Simulation summary

crystal  symmetry  case  method  remark  substitutional energy [eV]
trigonal S₂Se₂SnTa  P3̄m1, No. 164  Sb(S) defect, 1 of 8 replaced  OFR2  doubtful: it includes the strain energy of another functional's geometry  2.1
cubic CuLaMgZn  F4̄3m, No. 216  Ag(Mg) defect, 1 of 8 replaced  DFT-r2SCAN  -  0.5
monoclinic Hg₄Se₆Si  Cc, No. 9  Bi(Si) defect, 1 of 4 replaced  DFT (LDA)  doubtful: it includes the strain energy of another functional's geometry  2.3
Zn3Mo2O9  P21/m  Te substituting for Mo (site 2 of 2), 1 in 4  vdW-DF2  doubtful: it includes the strain energy of another functional's geometry  6.2